Computed values

Mo$_4$MgAl$_{19}$ intermetallic (space group P1), middle pair; HSE03; electronic DOS in a window of about ±0.4 eV centered on the Fermi energy: 0.164 states/eV per atom
Ca6AuZn5 (space group C2/m); HSE12s; electronic DOS in a window of about ±0.4 eV centered on the Fermi energy: 0.560 states/eV per atom
V2Cl3Br3 (space group P-62m); rev-vdW-DF2; electronic DOS in a window of about ±0.4 eV centered on the Fermi energy: 0.616 states/eV per atom; electron spin polarization in an energy window around E$_F$: 82.75 %; largest on-site spin moment: 1.866 μ_B
delta-MoN (space group P6$_3$mc), Li-on-Mo substitution (site 1 of 2), 1 in 16; DFT-LDA; electronic DOS in a window of about ±0.4 eV centered on the Fermi energy: 0.421 states/eV per atom
ZrNi5As (space group P4/mmm), Ga substituting for As, 1 in 4; r²SCAN; electronic DOS in a window of about ±0.4 eV centered on the Fermi energy: 0.379 states/eV per atom
lithium barium ruthenium oxide LiBa$_3$Ru$_2$O$_9$ (space group P$\bar{3}$m1); r²SCAN; electronic DOS in a window of about ±0.4 eV centered on the Fermi energy: 0.623 states/eV per atom
LaCo2 (space group Fd-3m), Rh substituting for Co, 25% Rh; WC; electronic DOS in a window of about ±0.4 eV centered on the Fermi energy: 1.140 states/eV per atom; electron spin polarization in an energy window around E$_F$: -42.51 %; total magnetic moment per cell: 1.9 μ_B; largest on-site spin moment: 0.747 μ_B
CaMg5Sc4 (space group P4/mmm), neutral Sc-on-Mg antisite (site 1 of 3), 40-atom cell; BEEF-vdW; electronic DOS in a window of about ±0.4 eV centered on the Fermi energy: 1.167 states/eV per atom
Hf$_2$ZrPt$_3$Al$_3$ intermetallic (space group Amm2); PBEsol+SOC (remark: doubtful: the cells may differ in a second way, such as a distortion that only some of them made, so their differences needn't come from the stated change); electronic DOS in a window of about ±0.4 eV centered on the Fermi energy: 0.578 states/eV per atom
tantalum selenide TaSe$_3$ (space group P2$_1$/m), Mg-on-Ta substitution (site 2 of 2), 1 in 8; HSE; electronic DOS in a window of about ±0.4 eV centered on the Fermi energy: 0.159 states/eV per atom
hafnium vanadium nitride Hf$_2$VN$_3$ (space group P$\bar{3}$m1), neutral vacancy on the vanadium sublattice, 24-atom cell; HSE; electronic DOS in a window of about ±0.4 eV centered on the Fermi energy: 0.111 states/eV per atom; electron spin polarization in an energy window around E$_F$: -38.17 %; total magnetic moment per cell: 7.069 μ_B; largest on-site spin moment: 2.013 μ_B
Fe$_2$Pd$_9$Ni intermetallic (space group P4/mmm), neutral vacancy on the Ni sublattice, 48-atom cell; r2SCAN+rVV10; electronic DOS in a window of about ±0.4 eV centered on the Fermi energy: 0.790 states/eV per atom; electron spin polarization in an energy window around E$_F$: -42.25 %; largest on-site spin moment: 3.563 μ_B
ZrTa3C4 (space group Pmmm); optB88-vdW; electronic DOS in a window of about ±0.4 eV centered on the Fermi energy: 0.321 states/eV per atom
magnesium zirconium indium carbide MgZr$_4$InC$_2$ (space group P$\bar{6}$m2), neutral vacancy on the In sublattice, 32-atom cell; MVS; electronic DOS in a window of about ±0.4 eV centered on the Fermi energy: 0.520 states/eV per atom
manganese iron zinc nitride MnFe$_2$ZnN (space group P4/mmm), neutral vacancy on the N sublattice, 30-atom cell; HSE; electronic DOS in a window of about ±0.4 eV centered on the Fermi energy: 0.256 states/eV per atom; electron spin polarization in an energy window around E$_F$: -39.84 %; total magnetic moment per cell: 54.84 μ_B; largest on-site spin moment: 3.700 μ_B
barium scandium oxide Ba$_3$Sc$_2$O$_7$ (space group I4/mmm), neutral vacancy on the Ba sublattice (9-fold site), 60-atom cell; AM05 (remark: doubtful: a missing or small moment may come from starting with too little spin, or none); electronic DOS in a window of about ±0.4 eV centered on the Fermi energy: 1.014 states/eV per atom
Nb$_3$In intermetallic (space group Pm$\bar{3}$n), W-on-In substitution, 1 in 8; HSE; electronic DOS in a window of about ±0.4 eV centered on the Fermi energy: 0.910 states/eV per atom
hafnium tantalum nitride HfTa$_2$N (space group P4/nmm), Zr-on-Hf substitution, 1 in 8; HSE; electronic DOS in a window of about ±0.4 eV centered on the Fermi energy: 0.468 states/eV per atom
potassium tantalum lead oxide K$_3$Ta$_2$PbO$_9$ (space group P$\bar{3}$m1), neutral Ta interstitial, 30-atom cell; TM; electronic DOS in a window of about ±0.4 eV centered on the Fermi energy: 0.081 states/eV per atom
L12 NbRu$_3$, Al-on-Nb substitution, 12.5% Al; r2SCAN+SOC; electronic DOS in a window of about ±0.4 eV centered on the Fermi energy: 1.080 states/eV per atom
Cu5Al4 (space group I4/mmm), Pd substituting for Cu (next to 4 Al and 8 Cu), 1 in 15; r²SCAN; electronic DOS in a window of about ±0.4 eV centered on the Fermi energy: 0.237 states/eV per atom
Hf$_4$ZrS$_8$Te$_2$ (space group P3m1), neutral vacancy on the Te sublattice (next to 3 Zr), 45-atom cell; HSE06+D3(BJ); electronic DOS in a window of about ±0.4 eV centered on the Fermi energy: 0.239 states/eV per atom
calcium ruthenium cobalt germanide Ca$_2$Ru$_3$CoGe$_4$ (space group P$\bar{4}$m2); HSE; electronic DOS in a window of about ±0.4 eV centered on the Fermi energy: 0.394 states/eV per atom
lanthanum yttrium copper silicide LaYCu$_4$Si$_4$ (space group Cmmm); GGA-PBEsol; electronic DOS in a window of about ±0.4 eV centered on the Fermi energy: 0.249 states/eV per atom; polycrystalline shear modulus in the Voigt-Reuss-Hill approximation: 77.58 GPa; Hill-averaged Young's modulus: 192.5 GPa; highest zone-center phonon frequency of the computed cell: 426.2 1/cm; E$_{mix}$ (ref. YCu$_2$Si$_2$ and LaCu$_2$Si$_2$, both I4/mmm): 8.593 meV atom⁻¹; Poisson's ratio from the Hill-averaged bulk and shear moduli: 0.241
Sr3Rh2Zn (space group R-3c); HISS; electronic DOS in a window of about ±0.4 eV centered on the Fermi energy: 0.332 states/eV per atom
barium gold zinc germanide BaAuZn$_2$Ge (space group I4mm), neutral vacancy on the Zn sublattice, 25-atom cell; r2SCAN+SOC; electronic DOS in a window of about ±0.4 eV centered on the Fermi energy: 0.345 states/eV per atom
tin germanide Sn$_5$Ge$_7$ (space group P3), Ga-on-Sn substitution (next to 1 Ge and 3 Sn), 1 in 15; GGA-PBEsol; electronic DOS in a window of about ±0.4 eV centered on the Fermi energy: 0.142 states/eV per atom
AlB2-type MoB$_2$; AM05; electronic DOS in a window of about ±0.4 eV centered on the Fermi energy: 0.486 states/eV per atom
zirconium titanium vanadium nitride ZrTi$_2$VN$_4$ (space group R$\bar{3}$m), C-on-N substitution (next to 3 Ti and 3 Zr), 1 in 16; r²SCAN; electronic DOS in a window of about ±0.4 eV centered on the Fermi energy: 0.429 states/eV per atom
Fe$_6$Co$_5$Pd intermetallic (space group P$\bar{3}$m1), Au-on-Co substitution (site 3 of 3), 1 in 15; r²SCAN; electronic DOS in a window of about ±0.4 eV centered on the Fermi energy: 0.650 states/eV per atom; electron spin polarization in an energy window around E$_F$: -57.70 %; total magnetic moment per cell: 81.69 μ_B; largest on-site spin moment: 3.172 μ_B
tin germanide Sn$_2$Ge$_3$ (space group C2), Sb-on-Sn substitution (next to 2 Ge and 2 Sn), 1 in 12; DFT-LDA; electronic DOS in a window of about ±0.4 eV centered on the Fermi energy: 0.171 states/eV per atom
UMn4P2 (space group P42/mnm); PBEsol+SOC; electronic DOS in a window of about ±0.4 eV centered on the Fermi energy: 1.483 states/eV per atom